DFT results

We ran HSE06+BSE on Na₃LiH₄S₄ (No. 1) and found that its binding energy of the lowest direct exciton is 1.099 eV, its energy of the lowest bright exciton is 3.345 eV and its refractive index at 589 nm with excitons is 1.907.